Calculated properties

r²SCAN run on K3SnF7 (space group Cm) finished: average Bader charge of K = 0.90 e, average Bader charge of Sn = 2.83 e, average Bader charge of F = -0.79 e
r²SCAN run on Sc2Pt2In3Al (space group Cm) finished: average Bader charge of Sc = 1.59 e, average Bader charge of Pt = -2.33 e, average Bader charge of In = -0.03 e, average Bader charge of Al = 1.58 e
r²SCAN run on Ca4AgZn (space group P4/mmm) finished: average Bader charge of Ca = 1.15 e, average Bader charge of Ag = -2.26 e, average Bader charge of Zn = -2.33 e
r²SCAN run on Ba8In3 (space group P-1) finished: average Bader charge of Ba = 0.88 e, average Bader charge of In = -2.34 e
r²SCAN run on TiSn3O8 (space group Immm) finished: average Bader charge of Ti = 2.41 e, average Bader charge of Sn = 2.62 e, average Bader charge of O = -1.28 e
r²SCAN run on La3MgGa2 (space group P4/mmm) finished: average Bader charge of La = 1.07 e, average Bader charge of Mg = -0.46 e, average Bader charge of Ga = -1.37 e
r²SCAN run on La2Rh2In3 (space group C2/m) finished: average Bader charge of La = 1.36 e, average Bader charge of Rh = -1.17 e, average Bader charge of In = -0.13 e
r²SCAN run on CrMn3Ga2C2 (space group P3m1) finished: average Bader charge of Cr = 1.00 e, average Bader charge of Mn = 0.83 e, average Bader charge of Ga = -0.33 e, average Bader charge of C = -1.41 e
r²SCAN run on AgMgP2O7 (space group C2) finished: average Bader charge of Ag = 1.13 e, average Bader charge of Mg = 1.79 e, average Bader charge of P = 3.89 e, average Bader charge of O = -1.53 e
r²SCAN run on FeRh5 (space group Cmmm) finished: average Bader charge of Fe = 0.77 e, average Bader charge of Rh = -0.15 e
r²SCAN run on La2Ga3Ge (space group Pmm2) finished: average Bader charge of La = 1.42 e, average Bader charge of Ga = -0.60 e, average Bader charge of Ge = -1.04 e
r2SCAN+U run on tetragonal BiCoO3 finished: average Bader charge of Bi = 1.95 e, average Bader charge of Co = 1.64 e, average Bader charge of O = -1.20 e
r²SCAN run on Sc2PdGe3 (space group Cm) finished: average Bader charge of Sc = 1.52 e, average Bader charge of Pd = -1.00 e, average Bader charge of Ge = -0.68 e
r²SCAN run on Hf4GaC2P (space group P-6m2) finished: average Bader charge of Hf = 1.80 e, average Bader charge of Ga = -1.14 e, average Bader charge of C = -2.23 e, average Bader charge of P = -1.60 e
r2SCAN+rVV10 run on La5Sn2Se2 (space group Cmce) finished: average Bader charge of La = 1.25 e, average Bader charge of Sn = -1.61 e, average Bader charge of Se = -1.52 e
r²SCAN run on Ca2Pt7CuP3 (space group I-4m2) finished: average Bader charge of Ca = 1.44 e, average Bader charge of Pt = -0.45 e, average Bader charge of Cu = 0.47 e, average Bader charge of P = -0.06 e
r²SCAN run on Mg2MnNi2 (space group Immm) finished: average Bader charge of Mg = 1.55 e, average Bader charge of Mn = 0.00 e, average Bader charge of Ni = -1.55 e
r²SCAN run on FeRhAs4 (space group P2/m) finished: average Bader charge of Fe = 0.34 e, average Bader charge of Rh = -0.10 e, average Bader charge of As = -0.06 e
r2SCAN+rVV10 run on Rb2TeSe2 (space group Cmc21) finished: average Bader charge of Rb = 0.79 e, average Bader charge of Te = 0.16 e, average Bader charge of Se = -0.87 e
r²SCAN run on Zr2TiNi3PdAs4 (space group Pm) finished: average Bader charge of Zr = 1.62 e, average Bader charge of Ti = 1.44 e, average Bader charge of Ni = -0.16 e, average Bader charge of Pd = -0.61 e, average Bader charge of As = -0.89 e
r²SCAN run on Mg2Pt4ZnSi3 (space group P-4m2) finished: average Bader charge of Mg = 1.65 e, average Bader charge of Pt = -1.66 e, average Bader charge of Zn = 0.47 e, average Bader charge of Si = 0.95 e
r2SCAN+rVV10 run on C9H10ClN3O (space group P-1) finished: average Bader charge of C = 0.48 e, average Bader charge of H = 0.10 e, average Bader charge of O = -1.29 e, average Bader charge of N = -1.28 e, average Bader charge of Cl = -0.25 e
r²SCAN run on BaSr2Ag (space group Cmcm) finished: average Bader charge of Ba = 0.76 e, average Bader charge of Sr = 0.68 e, average Bader charge of Ag = -2.12 e
r²SCAN run on MgPd5Ag2 (space group I4/mmm) finished: average Bader charge of Mg = 1.62 e, average Bader charge of Pd = -0.37 e, average Bader charge of Ag = 0.12 e